Calculated properties

[vdW-DF2] Sn2TiS6 (C2/m), on the lattice of Sn2TiSe6: computed band gap = 0.00 eV
[LDA] Li-Pt-In compound LiPtIn2 (Fm-3m, no. 225): density of states within about 0.2 eV of the Fermi level = 0.245 states/eV per atom, mean Fermi velocity = 10.95 10⁵ m/s